Calculated properties

Within r2SCAN, CaAl₂Se₄ (#97) is found to have a lowest ω_opt(Γ) (< 0 if imaginary) of 58.14 cm⁻¹, a mean clamped-ion dielectric constant of 5.342, an orientationally averaged refractive index in the long-wavelength limit of 2.311 and a n_e − n_o of 0.165.

Within rSCAN, AuTaF₆ (#132) (remark: doubtful: it includes the strain energy of another functional's geometry) is found to have a formation enthalpy of -2.71 eV per atom.